Calculated properties

formula, case, method, remark, result
beta-silicon nitride, "oxygen incorporated on the nitrogen sublattice next to germanium incorporated on the silicon sublattice, charge 0, spin 1/2, on the N site with 3 Si at a mean 1.73 Å, about Cs symmetry, nucleus: N with 3 Si at 1.74 Å, 3.76 Å from the atom with the most spin", PBEsol on HSE06 geometries, this charge is never the stable one, ¹⁴N Fermi contact hyperfine constant 1.17 MHz; b(¹⁴N) in A∥ = a + 2b 0.69 MHz; ¹⁴N nuclear quadrupole coupling constant -2.22 MHz; integrated spin magnetization in the atom's Voronoi volume 0.021 electrons
aluminum nitride, "nitrogen interstitial next to hydrogen in an interstitial position, charge -1, spin 1/2, about Cs symmetry, nucleus: N with 1 H at 1.01 Å and 3 Al at 1.78 to 1.95 Å, part of the defect, 2.0 Å from the atom with the most spin", PBEsol on HSE06 geometries, this charge is never the stable one, ¹⁴N Fermi contact hyperfine constant 101 MHz; b(¹⁴N) in A∥ = a + 2b 8.93 MHz; ¹⁴N nuclear quadrupole coupling constant 3.46 MHz; integrated spin magnetization in the atom's Voronoi volume 0.178 electrons
gallium nitride, "nitrogen interstitial next to aluminum incorporated on the gallium sublattice, charge +1, spin 1, about Cs symmetry, nucleus: N with 1 N at 1.26 Å and 2 Ga at 1.96 Å, part of the defect and with the most spin", hybrid DFT (HSE06), -, ¹⁴N Fermi contact hyperfine constant 12.8 MHz; b(¹⁴N) in A∥ = a + 2b 13.1 MHz; ¹⁴N nuclear quadrupole coupling constant 0.53 MHz; η_EFG 0.65; integrated spin magnetization in the atom's Voronoi volume 0.816 electrons; s-orbital spin population in the atom's PAW sphere 0.019 electrons